Simulation summary

r²SCAN gives the (100) face of cubic scandium hafnium nitride ScHf6N8 (#225) a surface formation energy of 1.61 J m⁻².

r²SCAN predicts that the (111) face of cubic Li2S has a surface formation energy of 0.39 J m⁻².

r2SCAN+rVV10 predicts that the (101) surface of defect chalcopyrite CdAl2Te4 (I-4) (remark: may be polar) has a surface formation energy of 0.50 J m⁻².

r2SCAN+rVV10 predicts that the (010) surface of ThSi (Cmcm) has a surface formation energy of 1.42 J m⁻².

r²SCAN predicts that the (01-1) surface of Li7Ag32AuF40 (P1) has a surface formation energy of 0.52 J m⁻².

r²SCAN gives the (111) face of cubic Cs2SiI6 (#225) a surface formation energy of 0.07 J m⁻².

r²SCAN predicts that the (310) face of orthorhombic Si2O3Se (#46) (remark: may be polar) has a surface formation energy of 1.15 J m⁻².

r²SCAN predicts that the (001) face of orthorhombic hafnium germanide HfGe2 (#63) has a surface formation energy of 1.16 J m⁻².

r²SCAN predicts that the (10-11) surface of CaCrTeO6 (P-31c) (remark: may be polar) has a surface formation energy of 1.01 J m⁻².

r2SCAN+rVV10 predicts that the (110) face of orthorhombic tin sulfide SnS2 (#62) has a surface formation energy of 0.41 J m⁻².

r2SCAN+rVV10 gives the (310) surface of Ag2CdGeS4 (Pna21) (remark: perhaps lowered by a distortion) a surface formation energy of 0.46 J m⁻².

r²SCAN gives the (11-20) surface of La7Rh6 (P63/m) a surface formation energy of 0.94 J m⁻².